Calculated properties

crystal & system & functional & remark & result \\
\hline
neutral Ge atom interacting with a second neutral Ge atom in vacuum & most stable electronic state found, E = 0 for the dissociated atoms & scalar-relativistic r2SCAN & not checked against measurements & interatomic potential energy U(r) at r = 1.2 Å 38.93 eV; interatomic potential energy U(r) at r = 1.3 Å 24.09 eV; interatomic potential energy U(r) at r = 1.4 Å 14.50 eV; interatomic potential energy U(r) at r = 1.5 Å 8.231 eV; interatomic potential energy U(r) at r = 1.6 Å 4.135 eV; interatomic potential energy U(r) at r = 1.8 Å -0.199 eV \\
Tc + Sn system (two neutral atoms in free space) & most stable electronic state found, E = 0 for the dissociated atoms & scalar-relativistic ωB97M-V & not checked against measurements & interatomic potential energy U(r) at r = 1.4 Å 45.50 eV; interatomic potential energy U(r) at r = 1.5 Å 30.07 eV; interatomic potential energy U(r) at r = 1.6 Å 19.19 eV; interatomic potential energy U(r) at r = 1.8 Å 6.575 eV; interatomic potential energy U(r) at r = 2 Å 1.070 eV; interatomic potential energy U(r) at r = 2.2 Å -1.168 eV \\
an isolated pair of neutral Ne and Mg atoms & lowest electronic state found, relative to the separate atoms & scalar-relativistic PBE0 & not checked against measurements & interatomic potential energy U(r) at r = 0.8 Å 90.10 eV; interatomic potential energy U(r) at r = 0.9 Å 54.40 eV; interatomic potential energy U(r) at r = 1 Å 32.70 eV; interatomic potential energy U(r) at r = 1.1 Å 19.84 eV; interatomic potential energy U(r) at r = 1.2 Å 12.23 eV; interatomic potential energy U(r) at r = 1.3 Å 7.699 eV \\
N + Sb system (two neutral atoms in free space) & most stable electronic state found, E = 0 for the dissociated atoms & scalar-relativistic MP2 & not checked against measurements & interatomic potential energy U(r) at r = 1 Å 62.94 eV; interatomic potential energy U(r) at r = 1.1 Å 37.78 eV; interatomic potential energy U(r) at r = 1.2 Å 21.09 eV; interatomic potential energy U(r) at r = 1.3 Å 10.34 eV; interatomic potential energy U(r) at r = 1.4 Å 3.636 eV; interatomic potential energy U(r) at r = 1.5 Å -0.381 eV \\
Tc + Pd system (two neutral atoms in free space) & most stable electronic state found, E = 0 for the dissociated atoms & scalar-relativistic r2SCAN & not checked against measurements; r2SCAN's free Tc atom has a configuration that isn't the lowest in CCSD(T) & interatomic potential energy U(r) at r = 1.6 Å 9.630 eV; interatomic potential energy U(r) at r = 1.8 Å 1.684 eV; interatomic potential energy U(r) at r = 2 Å -1.606 eV; interatomic potential energy U(r) at r = 2.2 Å -2.701 eV \\
Ti + Ge system (two neutral atoms in free space) & most stable electronic state found, E = 0 for the dissociated atoms & scalar-relativistic ωB97M-V & not checked against measurements & interatomic potential energy U(r) at r = 0.25 Å 7670.6 eV; interatomic potential energy U(r) at r = 0.3 Å 4974.4 eV; interatomic potential energy U(r) at r = 0.35 Å 3413.8 eV; interatomic potential energy U(r) at r = 0.4 Å 2440.5 eV; interatomic potential energy U(r) at r = 0.45 Å 1713.3 eV; interatomic potential energy U(r) at r = 0.5 Å 1216.0 eV \\
an isolated pair of neutral S and As atoms & lowest electronic state found, relative to the separate atoms & scalar-relativistic PBE0 & not checked against measurements & interatomic potential energy U(r) at r = 1.8 Å -3.056 eV; interatomic potential energy U(r) at r = 2 Å -3.924 eV \\
He + Tl system (two neutral atoms in free space) & most stable electronic state found, E = 0 for the dissociated atoms & scalar-relativistic r2SCAN & not checked against measurements; lacks spin-orbit coupling, which matters here & interatomic potential energy U(r) at r = 0.6 Å 163.5 eV; interatomic potential energy U(r) at r = 0.7 Å 100.1 eV; interatomic potential energy U(r) at r = 0.8 Å 63.65 eV; interatomic potential energy U(r) at r = 0.9 Å 41.39 eV; interatomic potential energy U(r) at r = 1 Å 27.28 eV; interatomic potential energy U(r) at r = 1.1 Å 18.18 eV \\
Ar + Se system (two neutral atoms in free space) & most stable electronic state found, E = 0 for the dissociated atoms & scalar-relativistic PBE0 & not checked against measurements & interatomic potential energy U(r) at r = 0.5 Å 1183.4 eV; interatomic potential energy U(r) at r = 0.6 Å 655.2 eV; interatomic potential energy U(r) at r = 0.7 Å 398.0 eV; interatomic potential energy U(r) at r = 0.8 Å 258.7 eV; interatomic potential energy U(r) at r = 0.9 Å 172.3 eV; interatomic potential energy U(r) at r = 1 Å 114.9 eV \\
Ni + Sn system (two neutral atoms in free space) & most stable electronic state found, E = 0 for the dissociated atoms & scalar-relativistic CCSD(T) & not checked against measurements & interatomic potential energy U(r) at r = 1.5 Å 14.11 eV; interatomic potential energy U(r) at r = 1.6 Å 7.814 eV; interatomic potential energy U(r) at r = 1.8 Å 1.180 eV; interatomic potential energy U(r) at r = 2 Å -1.399 eV \\
Be + F system (two neutral atoms in free space) & most stable electronic state found, E = 0 for the dissociated atoms & scalar-relativistic CCSD(T) & not checked against measurements & interatomic potential energy U(r) at r = 0.05 Å 7544.7 eV; interatomic potential energy U(r) at r = 0.07 Å 4848.0 eV; interatomic potential energy U(r) at r = 0.1 Å 2929.2 eV; interatomic potential energy U(r) at r = 0.125 Å 2077.7 eV; interatomic potential energy U(r) at r = 0.15 Å 1533.2 eV; interatomic potential energy U(r) at r = 0.2 Å 900.3 eV \\
Xe + Tl system (two neutral atoms in free space) & most stable electronic state found, E = 0 for the dissociated atoms & scalar-relativistic Hartree-Fock & not checked against measurements & interatomic potential energy U(r) at r = 0.4 Å 9242.8 eV; interatomic potential energy U(r) at r = 0.45 Å 6501.2 eV; interatomic potential energy U(r) at r = 0.5 Å 4735.3 eV; interatomic potential energy U(r) at r = 0.6 Å 2674.5 eV; interatomic potential energy U(r) at r = 0.7 Å 1565.3 eV; interatomic potential energy U(r) at r = 0.8 Å 962.8 eV \\
N + Ne system (two neutral atoms in free space) & most stable electronic state found, E = 0 for the dissociated atoms & scalar-relativistic PBE0 & not checked against measurements & interatomic potential energy U(r) at r = 1.3 Å 5.733 eV; interatomic potential energy U(r) at r = 1.4 Å 4.683 eV; interatomic potential energy U(r) at r = 1.5 Å 3.970 eV; interatomic potential energy U(r) at r = 1.6 Å 2.727 eV; interatomic potential energy U(r) at r = 1.8 Å 1.270 eV; interatomic potential energy U(r) at r = 2 Å 0.580 eV \\
Be + Ar system (two neutral atoms in free space) & most stable electronic state found, E = 0 for the dissociated atoms & scalar-relativistic r2SCAN & not checked against measurements & interatomic potential energy U(r) at r = 0.7 Å 98.27 eV; interatomic potential energy U(r) at r = 0.8 Å 67.00 eV; interatomic potential energy U(r) at r = 0.9 Å 44.74 eV; interatomic potential energy U(r) at r = 1 Å 29.46 eV; interatomic potential energy U(r) at r = 1.1 Å 19.36 eV; interatomic potential energy U(r) at r = 1.2 Å 12.83 eV \\
Kr + Os system (two neutral atoms in free space) & most stable electronic state found, E = 0 for the dissociated atoms & scalar-relativistic r2SCAN & not checked against measurements; lacks spin-orbit coupling, which matters here & interatomic potential energy U(r) at r = 3 Å 0.016 eV; interatomic potential energy U(r) at r = 3.25 Å -0.024 eV \\
He + Mn system (two neutral atoms in free space) & most stable electronic state found, E = 0 for the dissociated atoms & scalar-relativistic CCSD(T) & not checked against measurements & interatomic potential energy U(r) at r = 0.6 Å 73.91 eV; interatomic potential energy U(r) at r = 0.7 Å 46.46 eV; interatomic potential energy U(r) at r = 0.8 Å 29.98 eV; interatomic potential energy U(r) at r = 0.9 Å 19.54 eV; interatomic potential energy U(r) at r = 1 Å 13.02 eV; interatomic potential energy U(r) at r = 1.1 Å 8.992 eV \\